Calculated properties

With r2SCAN meta-GGA, we obtain for PtB2O4 (space group #15) a density of 7.393 g/cm³, a mean distance to the nearest neighbour of 1.531 Å, a lattice constant a of 9.765 Å, a lattice constant b of 6.054 Å, a lattice constant c of 4.348 Å and a β of the conventional cell of 101.1 °.
Calculations on rock-salt InN (space group Fm-3m) with HSE06 hybrid DFT yield a density of 8.573 g/cm³, a mean distance to the nearest neighbour of 2.319 Å, a lattice constant a of 4.639 Å and a mean distance from the In site to its 6 nearest neighbours of 2.319 Å. In experiments on InN (wurtzite, P63mc), the density is 6.81 g/cm³ (300 K).
With r²SCAN+rVV10, we obtain for PdGeS2Se (space group #12) a density of 4.772 g/cm³, a mean distance to the nearest neighbour of 2.284 Å, a lattice constant a of 14.32 Å, a lattice constant b of 3.502 Å, a lattice constant c of 9.366 Å and a β of the conventional cell of 107.4 °.
With r2SCAN meta-GGA, we obtain for Nb4Rh4Bi3Sb (space group #215) a density of 10.25 g/cm³, a mean distance to the nearest neighbour of 2.685 Å, a lattice constant a of 6.284 Å, a mean distance from Sb to its 4 nearest neighbours of 2.609 Å and a mean distance from Bi to its 4 nearest neighbours of 2.760 Å.
Calculations on NiCuAl2 (space group #160) with r2SCAN meta-GGA yield a density of 5.753 g/cm³, a mean distance to the nearest neighbour of 2.488 Å, a lattice constant a of 2.724 Å, a lattice constant c of 23.75 Å and a mean distance from the Ni site to its 12 nearest neighbours of 2.591 Å.
With r2SCAN meta-GGA, we obtain for Ni2CuAl (space group #225) a density of 7.672 g/cm³, a mean distance to the nearest neighbour of 2.445 Å, a lattice constant a of 5.646 Å and a shortest distance from Ni to another atom of 2.445 Å.
With r2SCAN meta-GGA, we obtain for MoCu4 (space group #139) a density of 9.448 g/cm³, a mean distance to the nearest neighbour of 2.532 Å, a lattice constant a of 2.564 Å, a lattice constant c of 18.73 Å and a mean distance from the Mo site to its 12 nearest neighbours of 2.675 Å.
Calculations on HfPtS3Te (space group P3m1) with r²SCAN+rVV10 yield a density of 7.340 g/cm³, a mean distance to the nearest neighbour of 2.519 Å, a lattice constant a of 3.641 Å, a lattice constant c of 11.77 Å and a mean distance from the Hf site to its 3 nearest neighbours of 2.508 Å.